Simulation summary

According to LAK, a neutral missing O atom (4-fold site) in orthorhombic Li₂SiO₃ (Cmc2₁, #36) (vs. pure elements, 36 atoms/cell) (remark: doubtful: it includes the strain energy of another functional's geometry) has a formation energy of 6.27 eV.